CaZn3SeTe3 (space group R3m), -1.6% biaxial strain in the (0001) plane; r²SCAN; energy relative to the unstrained cell: 4.199 meV/atom; mean in-plane stress, positive in tension: -1.424 GPa
LiCuAl2S4 (space group I-4); r²SCAN; formation energy: -1.24 eV/atom
Sr2SeH2 (space group I4/mmm), [110], [001] shear strain component = +4.5%; r²SCAN; lowest optical phonon at the zone centre (negative if imaginary): 86.97 cm⁻¹; mean electronic relative permittivity: 4.556; long-wavelength refractive index (mean over directions): 2.134
BaCuNiGa (space group R3m); r²SCAN; density of states within about 0.2 eV of the Fermi level: 0.701 states/eV per atom; mean Fermi velocity: 4.195 10⁵ m/s; Drude plasma energy (mean over directions): 4.438 eV; Drude plasma energy (in the basal plane): 5.090 eV; Drude plasma energy (along c): 2.695 eV; resistivity times mean free path, ρλ (mean over directions): 12.93 10⁻¹⁶ Ω m²